Crystal	Symmetry	System	Method	Remark	Result
one Cd atom on a free-standing octahedral (1T) ZrS2 monolayer missing one S atom from the upper face and a nearest S atom from the lower face	-	where it lands, in a periodic sheet of 46 atoms	r²SCAN+rVV10	the spin state depends on the k-mesh	energy of the highest occupied state referenced to the atom-side vacuum level -4.97 eV; E_LUMO − E_vac (atom side) -4.81 eV
monoclinic hafnium dioxide	-	niobium–sulfur defect pair (NbHf–SO), charge 0, spin 1/2, on the O site with 3 Hf at a mean 2.08 Å, about C1 symmetry, nucleus: O with 1 Nb at 2.11 Å and 3 Hf at 2.15 to 2.24 Å, 2.11 Å from the atom with the most spin, the higher in isotropic coupling's size of 2 such	HSE06	-	Fermi contact hyperfine coupling a_iso of ¹⁷O -1.15 MHz; axial component of the ¹⁷O hyperfine tensor, (A∥ − A_iso)/2 -6.03 MHz; CQ(¹⁷O) 0.84 MHz; EFG asymmetry (Vxx − Vyy)/Vzz 0.78; Voronoi atomic spin population ρ 0.047 electrons; p-projected spin magnetization within the atom's PAW sphere 0.018 electrons
free-standing (111) slab of polar orthorhombic (Pca21) ZrO2 with 6 cation layers	-	polar axis c, with 1 × (OH⁻ added on the positive face and H⁺ added on the negative face), doped with 2 La for Zr and 1 O vacancy per 46 Å² cell, dopants in the outermost cation layer at the polarization's negative face	r²SCAN+rVV10	not checked against measurements; includes a lasting rearrangement of the host	average effective coordination number (ECN) of lanthanum atoms 6.4; average La bond length 2.425 Å; mean La Bader charge 2.16 e; d_min(La–La) 3.69 Å; shortest La–vacancy distance d(La–V_O) 3.70 Å; bond-vector change averaged over bonds far from the dopants 0.01 Å
reaction Ir(CH2CHCHCH2)(Cp)* → Ir(Cp)* + CH2CHCHCH2* on Ir(211) precovered with 7.7 CO per nm²	-	1.82 nm² cell	harmonic transition-state theory on rev-vdW-DF2	this method missed its lab check on clean surfaces' barriers; the saddle has no imaginary mode on a rigid slab; may be too fast, as any rise to the separated fragments isn't counted	log10 of the forward rate coefficient in s⁻¹ at 200 °C 9.4; log10 of the forward rate coefficient in s⁻¹ at 300 °C 10.0; log10 of the forward rate coefficient in s⁻¹ at 400 °C 10.4; common logarithm of the reaction probability per surface collision from the gas phase at 300 °C, layer blocking not included 0.0
clean Si(100)-p(2×2) buckled-dimer surface after addition of 6.8 HBr per nm²	-	recoil ejection of Br from the surface, kick along the outward normal to the Br atom, which has 1 Br-Si bond to the surface and is outermost, 1.18 nm² cell at 0 K, one trajectory after a recoil of 4.076 eV, the departing fragment being the kicked atoms with any ligands that hung on them, less any that have broken away	r²SCAN molecular dynamics	may be off, as the trajectory didn't conserve energy well	maximum force holding the departing fragment back 2.27 eV/Å; rise of the departing fragment at the greatest force 2.62 Å
amorphous InGaO_x (In/Ga = 1/5)	-	O atom (bonded to 1 In and 2 Ga; 2.89 Å from the defect) at interstitial H (charge -1; as H on metal; nearest metals Ga at 1.5 Å, In at 2.2 Å, Ga at 2.7 Å, Ga at 3.1 Å and Ga at 3.2 Å)	r²SCAN	not checked against measurements; a learned potential made the glass; usually not the lowest form at this charge; without the cell's charged background, about 0.2 eV higher per unit of positive charge; with the core hole its sign may differ	initial-state ΔBE(O 1s) vs. the O mean in the defect-free film -0.31 eV; initial-state ΔBE(O 1s) vs. the same atom without the defect -0.23 eV
monoclinic ZrO2	P21/c	N on O's site next to Si on Zr's site, charge +2, spin 1/2, on the O site with 3 Zr at a mean 2.09 Å, about C1 symmetry, nucleus: Si with 4 O at 1.71 to 1.79 Å and 1 N at 1.84 Å, part of the defect, 1.84 Å from the atom with the most spin	r²SCAN on HSE06 geometries	-	Voronoi atomic spin population ρ -0.004 electrons
amorphous phase of In-Ga-Zn-O with 3:1:2 cation stoichiometry	-	O atom (of a hydroxyl; neighbours Zn at 1.95 Å (which has 4 O), In at 2.26 Å (5 O), In at 2.47 Å (7 O); H at 0.972 Å; 0.97 Å from the defect) at interstitial H (charge -1; as a hydroxyl; nearest metals Zn at 2.6 Å, In at 2.8 Å, Ga at 2.8 Å, In at 2.8 Å and Zn at 2.9 Å)	LAK ΔSCF on r²SCAN geometries	a learned potential made the glass; it may ionize in a larger cell; metals trap two of the electrons, and in HSE06 such forms are almost never as stable as charge +1; without the cell's charged background, about 0.2 eV higher per unit of positive charge	core-electron binding energy shift ΔCEBE of O 1s from the O mean in the defect-free film 0.65 eV
zirconium(IV) carbide	Fm-3m	boron trapped by the carbon vacancy, B next to 6 Zr, including the vacancy's formation, B taken from B2H6 with release of H2, removed C referred to the pure element	r²SCAN	not checked against measurements	dissolution energy neglecting zero-point vibrations 1.41 eV; solution energy E_sol including zero-point energy 1.07 eV
aqueous cleavage of the Si-C bond of Si(OH)2-CH2 in the ring Si(OH)2CH2(SiH2CH2) (a cluster model of SiC or SiCO) by F⁻	-	3 further explicit waters, etchant at 1 mol/L, associative path	ωB97M-V/SMD//B3LYP-D4	this method missed its lab check; the change with temperature is unreliable	Gibbs energy of activation at 80 °C taken as the largest increase from the reactants or any preceding minimum 79.8 kJ mol⁻¹; lg(k/s⁻¹) per bond from Eyring theory at 80 °C and c(etchant) = 1 mol/L 1.1
gaseous PdCl2(cod)⁺	-	doublet, cation of: dichloro(1,5-cyclooctadiene)palladium	ωB97X-D3(BJ)	-	Pd partial atomic charge (Hirshfeld) 0.71 e; net charge on each Cl atom from Hirshfeld population analysis -0.08 e; Hirshfeld charge on the 1,5-cyclooctadiene ligand 0.45 e; net Hirshfeld spin population at the Pd site -0.01; unpaired spin population on each chlorine from Hirshfeld analysis 0.49; Hirshfeld spin population on the 1,5-cyclooctadiene ligand 0.03
4H-carborundum	-	sulfur–nitrogen defect pair (S_C–N_i), 4H polytype, charge -1, Cs symmetry	PBEsol at r²SCAN's lattice	-	mean N–Si distance (defect N to 4 Si neighbours) 1.785 Å